Simulation summary

LAK on r2SCAN geometries predicts that an O atom (bonded to 1 In and 3 Zn; 3.16 Å from the defect) at interstitial H (charge -1; as H on metal; nearest metals In at 1.8 Å, Zn at 2.6 Å, In at 3.1 Å, Zn at 3.1 Å and Zn at 3.1 Å) in amorphous In-Zn oxide (In:Zn = 1:1) (remark: such values missed their lab check; a learned potential made the glass; usually not the lowest form at this charge) has a quadrupole coupling C_Q of ¹⁷O of -2.55 MHz. HSE06 predicts that an iron dopant on a gallium site adjacent to a nitrogen vacancy in gallium nitride (N↑ − N↓ equivalent to 4 μB at q = +2 and 5 μB at q = +1) (remark: from an extrapolated curve; such barriers missed their lab check, and real ones can be far lower) has a classical capture barrier from the configuration-coordinate curves (electron capture at charge +2) of 0.52 eV. harmonic transition-state theory on optB88-vdW//rev-vdW-DF2 gives bond cleavage in O₃* to yield O₂* and O* on Ir(111) with an acetylacetonate adlayer of 1.9 ligands nm⁻² (1.61 nm² cell, acac: acetylacetonate) (remark: the same calculation in rev-vdW-DF2 missed its lab check on clean surfaces' barriers; an adsorbed state may be short-lived; it may split as it lands; no saddle was found on the path) a log10 of the forward rate constant in s⁻¹ (200 °C) of 13.0, a log10 of the forward rate constant in s⁻¹ (300 °C) of 13.1 and a log10 of the forward rate constant in s⁻¹ (400 °C) of 13.1. r²SCAN gives an O atom (bonded to 1 Ga and 2 Zn; 3.35 Å from the defect) at an O vacancy holding one H (charge +1; as H on metal; the missing O was bonded to 4 Zn; nearest metals Zn at 1.7 Å, Zn at 2.0 Å, Zn at 2.2 Å, Zn at 2.7 Å and Zn at 3.2 Å) in amorphous GaZnO_x (Ga/Zn = 1/2) (remark: not checked against measurements; a learned potential made the glass; without the cell's charged background, about 0.2 eV higher per unit of positive charge; with the core hole its sign may differ) an initial-state O 1s binding-energy shift (relative to its element's mean in the defect-free film) of -0.11 eV and an initial-state O 1s binding-energy shift (relative to the same atom without the defect) of 0.04 eV. optB88-vdW on rev-vdW-DF2 geometries predicts that an ordered monolayer of the phosphonic acid C4H11O3P (R-PO(OH)2 → RPO3* + H2, R = butyl) on pristine RuAl(110) (remark: this kind of calculation missed its lab check; r2SCAN+rVV10's magnetism here may be an artefact; at one density or more, the molecules pull a cation off the surface, and may etch it) has a packing density with the lowest energy per molecule (out of 3.19 and 3.99) of 3.19 molecules/nm². PBEsol on r2SCAN geometries gives a rhenium interstitial in Ta₄N₃ in I4/mmm, #139 (vacancy-ordered rock-salt structure) (remark: not checked against measurements) a solution energy (against bulk Re) of 8.18 eV. DD-PBE0 on HSE06 geometries predicts that a boron dopant on a silicon site adjacent to a chlorine dopant on a carbon site in 4H-silicon carbide (4H polytype, charge -1, spin 1/2, on the hexagonal site of C and the quasi-cubic site of Si, about C1 symmetry, nucleus: C with 4 Si at 1.83 to 1.89 Å, 1.83 Å from the atom with the most spin) has an isotropic ¹³C hyperfine coupling a of 33.1 MHz, an axial ¹³C hyperfine coupling b (A∥ = a + 2b) of 1.92 MHz and a net spin on the atom (in its Voronoi cell) of 0.032 electrons. TASK gives a (V_N + 2H) defect near the interface of Al₂O₃ with the GaN(0001) substrate (depth 6.2 Å in the GaN, N-polar (0001̄) face against Al₂O₃, interface 2) (remark: one site in one model; one charge is only metastable; the same calculation in HSE06 missed its lab check) a transition level above valence band of GaN (+2/+1) of -0.73 eV. r²SCAN gives an O atom (bonded to 3 In and 1 Ga; 3.29 Å from the defect) at an O vacancy holding two H (charge 0; as two H on metals; the missing O was bonded to 2 In, 1 Ga and 1 Zn; nearest metals In at 2.0 Å, In at 2.2 Å, Ga at 2.3 Å, Zn at 2.8 Å and Ga at 3.3 Å) in amorphous InGaZnO_x (In/Ga/Zn molar ratio 3/1/2) (remark: not checked against measurements; a learned potential made the glass; includes a lasting rearrangement of the glass; with the core hole its sign may differ) an initial-state O 1s binding-energy shift (relative to its element's mean in the defect-free film) of 0.42 eV and an initial-state O 1s binding-energy shift (relative to the same atom without the defect) of -0.03 eV. HISS gives indium vacancy (V_In) in the vicinity of the Al₂O₃/In₀.₅Ga₀.₅As(110) interface (2.6 Å into In₀.₅Ga₀.₅As from interface 2, lower (110) face of In₀.₅Ga₀.₅As against Al₂O₃, site bonded to 4 As) (remark: one site in one model; the defect moves or rebonds away from this site; includes a wider rearrangement of the stack; not converged with the cell's size; an unsure charge correction; the same calculation in HSE06 missed its lab check) an effective correlation energy U (charge 0) of -2.36 eV. r2SCAN ΔSCF on r2SCAN+rVV10 geometries gives a C atom (in C11H22HfN3; bonded to 3 H and N; one of 6 alike) of reacted HfCp(NMe2)3 (split into C11H22HfN3 (on N and Si) and H (on N)) on bare (0001) β-Si₃N₄ (0.67 nm⁻² coverage) (remark: its lab check passed, but had no case like this; the surface is metastable, as it has a lower form; other products may be lower) a core-level C 1s binding energy (from the vacuum level of the adsorbate-free surface, calibrated to one measured line) of 290.96 eV. ωB97M-V/SMD//B3LYP-D4 predicts that aqueous hydrolysis of the silicon–nitrogen bond by H2O in silicon nitride modeled as the SiF₃-N(SiH₃)₂ cluster (no further explicit solvent waters, etchant at 1 M, associative pathway) (remark: this method missed its lab check) has an electronic energy of the reactant complex relative to the separated reactants of -12.9 kJ/mol, an electronic energy of the first transition state relative to the separated reactants (Si-O forms) of -15.0 kJ/mol, an electronic energy of the first intermediate relative to the separated reactants (adduct) of -17.0 kJ/mol, an electronic energy of the second transition state relative to the separated reactants (H transfer) of 86.4 kJ/mol, an electronic energy of the second intermediate relative to the separated reactants (adduct) of -43.1 kJ/mol and an electronic energy of the third transition state relative to the separated reactants (Si-N breaks) of -29.4 kJ/mol. LAK on r2SCAN geometries predicts that an O atom (bonded to 4 In; 2.96 Å from the defect) at interstitial H (charge +1; as a hydroxyl; nearest metals Zn at 2.5 Å, In at 2.8 Å, In at 2.9 Å, In at 2.9 Å and In at 3.0 Å) in amorphous InGaZnO_x (In/Ga/Zn molar ratio 10/1/1) (remark: such values missed their lab check; a learned potential made the glass) has a quadrupole coupling C_Q of ¹⁷O of -2.36 MHz. HSE06 on r2SCAN geometries gives an O atom (bonded to 3 Ga; 3.66 Å from the defect) at interstitial H (charge +1; as a hydroxyl; nearest metals Ga at 2.3 Å, Ga at 2.4 Å, Ga at 2.5 Å, Ga at 2.6 Å and Ga at 3.4 Å) in amorphous GaZnO_x (Ga/Zn = 5/1) (remark: such values missed their lab check; a learned potential made the glass; includes a lasting rearrangement of the glass) a quadrupole coupling C_Q of ¹⁷O of 6.41 MHz. r²SCAN predicts that an H atom (neighbours Zn at 1.60 Å (which has 3 O), In at 1.96 Å (4 O); nearest O at 2.53 and 2.81 Å) at an O vacancy holding one H (charge -1; as H on metal; the missing O was bonded to 3 In and 1 Zn; nearest metals Zn at 1.7 Å, In at 1.9 Å, In at 2.7 Å, Zn at 3.1 Å and In at 3.2 Å) in amorphous In-Ga-Zn oxide (In:Ga:Zn = 5:1:6) (remark: such values missed their lab check, which had only other elements; a learned potential made the glass; metals trap two of the electrons, and in HSE06 such forms are almost never as stable as charge +1) has a quadrupole coupling C_Q of ²H of 0.081 MHz and a field-gradient asymmetry η of 0.07. transition-state theory on rev-vdW-DF2//r2SCAN+rVV10 predicts that the reaction NH3 → NH2* + H* (dissociative adsorption) on bare wurtzite ZnO(10-10) (slab area 1.34 nm² per cell) (remark: r2SCAN+rVV10 missed its lab check on barriers) has a log10 of the rate constant of crossing the barrier in s⁻¹ (from the adsorbed state, 100 °C) of 2.9, a log10 of the rate constant of crossing the barrier in s⁻¹ (from the adsorbed state, 200 °C) of 5.0, a log10 of the rate constant of crossing the barrier in s⁻¹ (from the adsorbed state, 300 °C) of 6.4 and a log10 of the rate constant of crossing the barrier in s⁻¹ (from the adsorbed state, 400 °C) of 7.4. r2SCAN-D4/SMD//B3LYP-D4 gives Si-H bond oxidation by H₂O₂ together with HCl in water, with the Si(OSiH₃)₂(SiH₃)-H cluster representing silicon's native oxide (3 more explicit waters, c(etchant) = 1 mol/L, etchant preassembled, oxidation in one step) (remark: this method missed its lab check; another saddle is lower in this method) a Gibbs energy barrier at 25 °C (largest rise from the reactants or any minimum reached first) of 85.1 kJ/mol and a log10 of the Eyring rate per bond in s⁻¹ (25 °C, 1 mol/L of preassociated etchant) of -2.1. r2SCAN ΔSCF on r2SCAN+rVV10 geometries gives an Al atom (in C2H6Al; bonded to 2 C, and to 2 O of the surface) of the adsorbed product of the step AlMe3 → AlMe2* + Me* on p(2×1)-O/W(110) (0.5 ML, threefold hollow) (0.88 nm⁻² coverage) (remark: its lab check passed, but had no case like this; its calibration, in a metal, may not carry over; the product may have lower forms) a core-level Al 2p3/2 binding energy (from the Fermi level, calibrated to one measured line) of 73.36 eV. PBEsol on r2SCAN geometries gives Zr migration by the vacancy mechanism in RuTi in Pm-3m (starting from Zr on Ru's site and a vacancy of Ru, whose lowest pair has Zr moved to Ti's site, rich limits set by the pure elements or spontaneous vacancies, ignoring other compounds) (remark: the same calculation in r2SCAN missed its lab check; a structure wasn't relaxed in its final electronic state; may not be converged with the cell's size; an upper bound; diffusion in real samples may be far faster) an activation energy of diffusion with equilibrium vacancies (Ru-rich) of 6.68 eV and an activation energy of diffusion with equilibrium vacancies (Ti-rich) of 5.17 eV. PBE0-D3(BJ)/SMD//B3LYP-D4 predicts that the aqueous cleavage of the Al-P bond of AlCl2(H2O)-PH2 (a cluster model of AlP) by H3PO4 (3 further explicit waters, etchant at 1 mol/L, a path on which the metal first binds the new group) (remark: this method missed its lab check; includes the metal's uptake of water; the metal may hold too few waters) has a Gibbs energy of the reactant complex relative to the separated reactants (25 °C) of -11.0 kJ/mol, a Gibbs energy of the first transition state relative to the separated reactants (H transfer, 25 °C) of 2.2 kJ/mol, a Gibbs energy of the first intermediate relative to the separated reactants (with the bond whole and no new group other than water on the metal, 25 °C) of -70.0 kJ/mol, a Gibbs energy of the second intermediate relative to the separated reactants (with the bond whole and a new group other than water on the metal, 25 °C) of -45.4 kJ/mol, a Gibbs energy of the third transition state relative to the separated reactants (H transfer, 25 °C) of -43.6 kJ/mol and a Gibbs energy of the third intermediate relative to the separated reactants (with the bond whole and a new group other than water on the metal, 25 °C) of -89.4 kJ/mol. RPBE//rev-vdW-DF2 gives the reaction SiCH3* → CH3* + Si* on Mo/Si-terminated tetragonal MoSi2(110) (remark: not checked against measurements) a reaction energy (each species adsorbed separately) of 0.72 eV. B3LYP-D4/C-PCM with no outer waters predicts that [Ce(H₃SiO₄)₂(OH)(H₂O)₄] in aqueous solution (distorted capped trigonal prismatic, doublet, ligand bound by 2 O, protonated at O ×6; ligand, in any protonation state: silicate) has a O-H bond length of the most positive H of 0.970 Å, a zero-point energy of 525.8 kJ/mol and a coordination number of Ce of 7. rev-vdW-DF2 gives Al(C₂H₅)I₂/D0_23-ZrAl₃(110) (Al-terminated) (remark: this method missed its lab check on binding energies; some starts fell apart, so it may be short-lived) a harmonic free energy of adsorption at 10 Pa (200 °C) of -0.79 eV, a harmonic free energy of adsorption at 10 Pa (300 °C) of -0.51 eV and a harmonic free energy of adsorption at 10 Pa (400 °C) of -0.23 eV. optB88-vdW on rev-vdW-DF2 geometries predicts that an ordered monolayer of the silanetriol C4H12O3Si (O-H* + R-Si(OH)3 → O-Si(OH)2R* + H2O, R = butyl) on hydroxylated monoclinic-phase HfO₂ (1̄11) bearing 2.3/nm² terminal OH and 2.3/nm² bridging OH (molecules packed at 2.29 per nm², 1 to a cell) (remark: not checked against measurements; the silanes aren't cross-linked; protons moved, so the layer isn't quite the equation's product; includes a rearrangement of the surface) has a reaction energy per molecule (from the uncoated surface and the gas, negative if favourable) of -1.98 eV. r²SCAN predicts that a zirconium dopant on an yttrium site adjacent to a native oxygen interstitial in cubic yttrium oxide (charge state -1, at the Y site coordinated by 6 O at 2.25–2.33 Å) (remark: such values missed their lab check) has an initial-state O 1s binding-energy shift from the perfect crystal (one atom 3.5 Å from the defect's centre, the 3rd highest in value of 3 sorts there) of -0.55 eV, an initial-state O 1s binding-energy shift from the perfect crystal (one atom 3.5 Å from the defect's centre, the 2nd highest in value of 3 sorts there) of -0.45 eV, an initial-state O 1s binding-energy shift from the perfect crystal (one atom 3.5 Å from the defect's centre, the highest in value of 3 sorts there) of -0.38 eV, an initial-state O 1s binding-energy shift from the perfect crystal (one atom 5.0 Å from the defect's centre) of -0.39 eV and an initial-state O 1s binding-energy shift from the perfect crystal (one atom 5.3 Å from the defect's centre) of -0.41 eV. r2SCAN on rescaled RPBE geometries gives one phosphorus atom captured by a single vacancy in nickel in Fm3̄m, #225 (FM, P coordinated by 12 Ni) (remark: not checked against measurements; this functional tends to overestimate metals' moments) a binding energy of interstitial P to the vacancy (positive if they attract, without zero-point energy) of 4.02 eV and a binding energy of interstitial P to the vacancy (positive if they attract, with zero-point energy from RPBE) of 4.07 eV. PBEsol predicts that the band of the bend of OH bonded to Hf and Si (one mode per cell) at the reacting site before the step O-Hf(NEtMe)(OH)2* + H2O → O-Hf(OH)3* + HNEtMe (earlier: Hf(NEtMe)4 binds at O-H and loses NEtMe as HNEtMe, then H2O replaces the grafted group's NEtMe with OH, releasing HNEtMe (twice)) on (101) surface of α-cristobalite SiO₂ with 4.9 Q³ silanols/nm² (supercell cross-section 1.6 nm²) (remark: such values missed their lab check in r2SCAN+rVV10) has a harmonic wavenumber of 933 cm-1. RPBE ΔSCF on r2SCAN+rVV10 geometries gives a surface Ru atom (bonded to H and 9 Ru, and to C of the adsorbate; level with the adsorbate-free surface's top heavy atom) beside intact adsorbed Mo(NtBu)2(NMe2)2 on clean (0001) surface of ruthenium (0.63 nm⁻² coverage) (remark: its lab check passed, but had no case like this; partly dissociated, with a bond stretched by over 18%) a core-level Ru 3d5/2 binding energy (from the Fermi level, calibrated to one measured line) of 279.67 eV and a core-level Ru 3d5/2 binding-energy shift (relative to the substrate's own line) of -0.32 eV. harmonic transition-state theory on r2SCAN+rVV10//rev-vdW-DF2 gives the reaction MoF6* + Si* → MoF5* + SiF* on Mo(321) precovered with 5.4 Si per nm² (1.11 nm² cell) (remark: the same calculation in rev-vdW-DF2 missed its lab check on clean surfaces' barriers; the barrier may be too low, as DFT didn't follow the whole path; DFT didn't follow the whole path; may be too fast, as any rise to the separated fragments isn't counted) a log10 of the forward rate constant in s⁻¹ (200 °C, per site at unit coverages) of 7.2, a log10 of the forward rate constant in s⁻¹ (300 °C, per site at unit coverages) of 8.2 and a log10 of the forward rate constant in s⁻¹ (400 °C, per site at unit coverages) of 8.9. r²SCAN predicts that an O atom (bonded to 3 In and 1 Zn; 3.70 Å from the defect) at interstitial H (charge +1; as a hydroxyl; nearest metals Zn at 2.4 Å, Zn at 2.5 Å, Zn at 2.5 Å, In at 2.8 Å and Zn at 2.9 Å) in amorphous InZnO_x (In/Zn = 2/1) (remark: not checked against measurements; a learned potential made the glass; without the cell's charged background, about 0.2 eV higher per unit of positive charge; with the core hole its sign may differ) has an initial-state O 1s binding-energy shift (relative to its element's mean in the defect-free film) of 0.33 eV and an initial-state O 1s binding-energy shift (relative to the same atom without the defect) of 0.00 eV. r²SCAN predicts that an O atom (bonded to 1 Ga and 3 Zn; 3.90 Å from the defect) at an O vacancy (charge 0; the missing O was bonded to 1 Ga and 3 Zn; nearest metals Ga at 1.4 Å, Zn at 1.7 Å, Zn at 1.8 Å, Zn at 2.5 Å and Zn at 3.5 Å) in amorphous InGaZnO_x (In/Ga/Zn molar ratio 1/3/6) (remark: such values missed their lab check; a learned potential made the glass; the sign means little, as η is near 1) has a quadrupole coupling C_Q of ¹⁷O of -2.79 MHz and a field-gradient asymmetry η of 0.93. r2SCAN + T-matrix and Boltzmann transport gives a phosphorus dopant on an oxygen site in bixbyite indium oxide (defect charge +3, off-center P resembling an interstitial next to a vacancy, scattering by free carriers excluded, 1e20 defects per cm³) (remark: this method missed its lab check on dopants that give free carriers; the defect's scattering is probably a little low) a reduction of the lattice thermal conductivity at 300 K of 44 % and an added thermal resistivity at 300 K of 59 m K/kW.